- In3Sn (P4/mmm), neutral In vacancy (site 1 of 2), 32-atom cell, In-rich: GGA-PBEsol (remark: doubtful) formation energy 0.46 eV
- HfTaNbN3 (No. 156), neutral O(i) defect, supercell of 48 atoms: r²SCAN density of states within about 0.4 eV of the Fermi level 0.272 states/eV per atom
- TaMo4CN4 (No. 156), neutral Ta(Mo) defect (site 1 of 4), 40 atoms per supercell, pure elements as reference: PET-OMat-S (machine-learned potential) formation energy -1.89 eV
- Sc4GeSe3 (No. 139), neutral Sc(i) defect, 32 atoms per supercell, pure elements as reference: DFT-LDA (remark: doubtful: it includes the strain energy of another functional's geometry) formation energy 3.21 eV